Simulation summary

## Ni3Ag3Sn2 (P-4m2)
SevenNet-l3i5 (machine-learned potential) results
remark: doubtful: it relaxed to a cell whose proportions differ from the given one's by over 8%
ΔEf: 0.0 eV per atom

## BiSbTe3 (P2/m)
PBE+D3(BJ) results
a-axis lattice constant: 7.502 Å
b-axis length: 4.320 Å
cell length c: 10.46 Å
crystal density: 7.190 g/cm^3
mean nearest-neighbour distance: 3.048 Å
β (conventional cell): 103.4 deg